When Cs2Tl3I2Br3 (C2/m) is calculated with DFT-PBEsol, the ΔHf is -1.20 eV atom⁻¹.